First-principles data

| Formula | Case | Functional | Remark | Result |
|---|---|---|---|---|
| Sc,F-codoped monoclinic HfO<sub>2</sub> (P21/c) with Sc on 3.12% of cation sites and F on 1.56% of anion sites | stress-free, Hf<sub>31</sub>ScO<sub>63</sub>F SQS supercell, one configuration | HSE06 | not checked against measurements | minimum pseudocubic lattice parameter 5.129 Å; second-longest pseudocubic lattice parameter 5.171 Å; pseudocubic long-axis length 5.303 Å |
| OH- and NH-terminated β-Si<sub>3</sub>N<sub>4</sub>(0001) (6.0 OH/nm², 6.0 NH/nm²) | reaction O-[C4H12NSi]* + Hf(NMe2)4 → O-Hf(NMe2)3* + [C4H12NSi]NMe2 (Hf(NMe2)4 = tetrakis(dimethylamido)hafnium) at a full inhibitor layer of bis(dimethylamino)dimethylsilane (bound by SiMe2(NMe2)2 + H* → SiC4H12N* + C2H7N; 2.0 per nm²), 1.50 nm² supercell | r²SCAN+rVV10 | not checked against measurements; from a constrained structure, not a true saddle; the slab has a lower form | E<sub>TS</sub> relative to the separated reactants 2.85 eV; transition-state energy relative to the adsorbed state 3.42 eV |
| pair of neutral Mg and Sr atoms in vacuum | interaction energy as a fraction of the bare internuclear repulsion, lowest state identified | scalar-relativistic r²SCAN | not checked against measurements | interatomic screening function at 1.1 Å separation 0.0117; interatomic screening function at 1.2 Å separation 0.00910; interatomic screening function at 1.3 Å separation 0.00699; interatomic screening function at 1.4 Å separation 0.00537; interatomic screening function at 1.5 Å separation 0.00415; interatomic screening function at 1.6 Å separation 0.00326 |
| elementary step Al(CH<sub>2</sub>CHCH<sub>2</sub>)Cl<sub>2</sub>* → Al(CH<sub>2</sub>CHCH<sub>2</sub>)Cl* + Cl* at the Al/Ir-terminated (110) surface of IrAl | - | r²SCAN+rVV10//rev-vdW-DF2 | this method puts whole depositions too far uphill | reaction energy with each species adsorbed separately 0.06 eV |
| elementary step cyclo[C(CH<sub>2</sub>)CCCCHCH]* → cyclo[C(CH)CCCCHCH]* + H* on the Ru(10-15) surface | - | harmonic transition-state theory on rev-vdW-DF2 | this method missed its lab check on barriers | log10 of the forward rate constant in s⁻¹ at 200 °C 7.7; log10 of the forward rate constant in s⁻¹ at 300 °C 8.6; log10 of the forward rate constant in s⁻¹ at 400 °C 9.3; 300 °C reverse rate constant per site at unit coverages, log10(k/s⁻¹) 8.0 |
| aqueous ligand substitution [Ru(H<sub>2</sub>O)<sub>6</sub>]³⁺ + C<sub>2</sub>H<sub>6</sub>O<sub>2</sub> → [Ru(C<sub>2</sub>H<sub>6</sub>O<sub>2</sub>)(H<sub>2</sub>O)<sub>4</sub>]³⁺ + 2 H<sub>2</sub>O | ligand, in any protonation state: ethylene glycol | ωB97M-V/SMD//B3LYP-D4 with 12 explicit outer waters | this method missed its lab check; the method's mean absolute error on like measurements is 1.8 log units | log10 of the stability constant at 25 °C 0.9; standard Gibbs free energy change for the reaction at 25 °C -5.0 kJ mol⁻¹ |
| hcp Ru(0001) / about 4 Å of melt-quenched TiO / hcp Ru(0001) junction | mean of 3 small samples, listed from the bottom up, close-packed rows parallel | r2SCAN | this method missed its lab check; a learned potential made the glass | W<sub>sep</sub> (rigid) at the weakest rigid cut 3.48 J m-2; relaxed W<sub>sep</sub> at the weakest rigid cut 1.32 J m-2 |
| amorphous InGaZnO4 (cooled at 3 K/ps) | In atom (bonded to 5 O; 3.78 Å from the defect) at an O vacancy holding one H (charge -1; as H on metal; the missing O was bonded to 2 Ga and 1 Zn; nearest metals Zn at 1.4 Å, Ga at 1.4 Å, Ga at 2.0 Å, Zn at 3.4 Å and Zn at 3.7 Å) | LAK on r²SCAN geometries | such values missed their lab check, which had only other elements; a learned potential made the glass; it may ionize in a larger cell; metals trap two of the electrons, and in HSE06 such forms are almost never as stable as charge +1 | ¹¹⁵In nuclear quadrupole coupling constant (C_Q) -135 MHz |